First-principles data

r2SCAN meta-GGA run on MgB2SeS3 (Cm, No. 8), (100) plane strained biaxially by +1.5% finished: strain energy Es = 3.027 meV/atom, direction-averaged in-plane stress σip (positive for tension) = 1.753 GPa
rev-vdW-DF2 run on HgGaSbTe (R3m, No. 160) (remark: doubtful: it includes the strain energy of another functional's geometry) finished: formation energy per atom = -0.10 eV/atom
r2SCAN+D3(BJ) run on Sr2TeI2 (P-3m1, No. 164) finished: me* = 0.50 m_e
HSE06 hybrid DFT run on Al2S3 (I4_1md, No. 109) finished: computed energy band gap = 4.25 eV [experiment: Al2S3 (P61): band gap = 4.1 eV]
PET-MAD-S 1.6 (machine-learned potential) run on Cd2Be3S3Se2 (R3m) finished: volume per atom = 19.5 Å³ per atom
r2SCAN+D3(BJ) run on Sn2TiTe6 (P-3m1, No. 164) finished: volume per atom = 30.8 Å³ per atom
HSE06 hybrid DFT run on Sc2S3 (Immm, No. 71), cell parameters taken from Sc2Se3 finished: computed energy band gap = 2.43 eV [experiment: unstrained Sc2S3 (Fddd): band gap = 2.8 eV]
MS-B86bl run on WTi (Fd-3m, No. 227) finished: average DOS within approximately ±0.2 eV of the Fermi level = 1.487 states/eV per atom